Calculated properties

With PBE0-D3(BJ)//ωB97X-D3(BJ), we obtain for the gas-phase ion-pair formation e⁻ + MoO2Cl(OEt) → MoOCl(OEt)⁺ + O⁻ + e⁻ (remark: not checked against measurements) a reaction threshold energy from thermochemistry at 0 K of 12.81 eV.
With PBE0-D3(BJ)//ωB97X-D3(BJ), we obtain for the gas-phase EI fragmentation pathway RuH(CO)$_{2}$ + e⁻ → [RuH(CO)]⁺ + CO + 2e⁻ (remark: not checked against measurements) a reaction threshold energy from thermochemistry at 0 K of 9.80 eV.
Calculations on the gas-phase dissociative ionization e⁻ + HCOOMe → O2CH⁺ (rearranged) + CH3 + 2 e⁻ (parent molecule: methyl formate) with CCSD(T)//ωB97X-D3(BJ) yield a reaction threshold energy from thermochemistry at 0 K of 11.32 eV.
With ωB97M-V//ωB97X-D3(BJ), we obtain for the gas-phase dissociative electron attachment e⁻ + SnH2(NMe2) → SnH(NMe2) + H⁻ (remark: not checked against measurements) a reaction threshold energy from thermochemistry at 0 K of 0.73 eV.
With B2GP-PLYP-D3(BJ)//ωB97X-D3(BJ), we obtain for electron-impact ion-pair formation from gas-phase IrHF giving IrH⁺ and F⁻ (remark: not checked against measurements; a ground state's spin is unsure) a reaction threshold energy from thermochemistry at 0 K of 9.33 eV.
Calculations on the gas-phase electron-impact dissociative ionization e + BBrI → BI⁺ + Br + 2e with ωB97M-V//ωB97X-D3(BJ) (remark: not checked against measurements) yield a reaction threshold energy from thermochemistry at 0 K of 12.09 eV.
Calculations on the gas-phase dissociative electron attachment e⁻ + B(OEt)2 → B(OEt) + OEt⁻ with ωB97M-V//ωB97X-D3(BJ) (remark: not checked against measurements) yield a reaction threshold energy from thermochemistry at 0 K of 1.85 eV.
With ωB97M-V//ωB97X-D3(BJ), we obtain for dissociative electron ionisation of an isolated AsOCl$_{2}$ molecule giving neutral AsOCl, Cl⁺ and 2 outgoing electrons (remark: not checked against measurements) a reaction threshold energy from thermochemistry at 0 K of 14.24 eV.
With PBE0-D3(BJ)//ωB97X-D3(BJ), we obtain for the gas-phase ion-pair formation e⁻ + MoCp(allyl) → MoCp⁺ + allyl⁻ + e⁻ (remark: not checked against measurements; a ground state's spin is unsure) a reaction threshold energy from thermochemistry at 0 K of 9.00 eV.
With ωB97M-V//ωB97X-D3(BJ), we obtain for the gas-phase dissociative ionization e⁻ + CuCl(NMe3) → Cu(NMe3) + Cl⁺ + 2 e⁻ (remark: not checked against measurements) a reaction threshold energy from thermochemistry at 0 K of 18.02 eV.
Calculations on the gas-phase dissociative ionization e⁻ + Ru(NMe2)3 → Ru(NMe2)2 + NMe2⁺ + 2 e⁻ with r2SCAN-D4//ωB97X-D3(BJ) (remark: not checked against measurements; a ground state's spin is unsure; the ion is taken intact, though it has a lower isomer) yield a reaction threshold energy from thermochemistry at 0 K of 11.57 eV.
With r2SCAN-D4//ωB97X-D3(BJ), we obtain for the gas-phase dissociative ionization e⁻ + Te(NMe2) → Te⁺ + NMe2 + 2 e⁻ (remark: not checked against measurements) a reaction threshold energy from thermochemistry at 0 K of 10.81 eV.